Simulation summary

wurtzite AlN [P63mc], Hf on Al's site next to a vacancy of N, charge 0, spin 1, about Cs symmetry, nucleus: Al with 3 N at 1.89 to 1.92 Å, 2.84 Å from the atom with the most spin by DD-PBE0 on HSE06 geometries -> ²⁷Al nuclear quadrupole coupling constant (NQCC) 6.58 MHz, Voronoi spin population of the atom 0.220 electrons